Simulation summary

PBEsol ΔSCF on r2SCAN geometries gives a H–vacancy defect pair (Hᵢ–V_{F}) in alpha-CaF₂ (charge 0, atom: Ca with 1 H at 2.35 Å and 7 F at 2.35 to 2.36 Å, 2.4 Å from the defect) (remark: such values missed their lab check, which had only other elements; the H fills the vacancy) an E_B(Ca 2p) − E_B(Ca 2p, perfect crystal) of -0.27 eV.